GaNbCGe (space group No. 160) | PBEsol | crystal density: 6.371 g/cc | mean nearest-neighbor separation: 2.090 Å | unit-cell parameter a: 3.225 Å | lattice parameter c: 21.47 Å | mean first-shell distance ⟨R⟩ for the Nb site: 1.939 Å
SrSnO3 (space group Imma) | PBE | crystal density: 6.123 g/cc | mean nearest-neighbor separation: 2.173 Å | unit-cell parameter a: 5.792 Å | b: 8.160 Å | lattice parameter c: 5.837 Å | min. NN distance for Sn: 2.088 Å; vs experiment: SrSnO3 (orthorhombic, Pnma): density 6.56 g/cm³ (powder, X-ray density)